Computed values

At the r²SCAN+rVV10 level, C2Si [P3m1] shows a formation energy from the elements of 0.21 eV/atom.
According to rev-vdW-DF2, SnPtS2Se2 [Pm] (remark: doubtful: it includes the strain energy of another functional's geometry) has a formation energy from the elements of -0.41 eV/atom.
According to r²SCAN+rVV10, BiSbTe3 [P2/m] (remark: doubtful: it includes the strain energy of another functional's geometry) has a formation energy from the elements of -0.19 eV/atom.
According to PET-MAD-S 1.6 (machine-learned potential), GeSiCSn [R3m] has a formation energy from the elements of 0.35 eV/atom.
At the GGA-PBEsol level, Sn2Si3C4Ge [P3m1] (remark: doubtful: it includes the strain energy of another functional's geometry) shows a formation energy from the elements of 0.48 eV/atom.
According to DFT-LDA, CoIrNi6Ge4Si4 [Pm] (remark: doubtful: it includes the strain energy of another functional's geometry) has a formation energy from the elements of -0.47 eV/atom.
At the PET-OMAD-S (machine-learned potential) level, Ta2NbC3 [I4/mmm] shows a formation energy from the elements of -0.67 eV/atom.
According to MACE-MPA-0 (machine-learned potential), ordered In0.5Ga0.5Sb [Cm] has a formation energy from the elements of 0.00 eV/atom.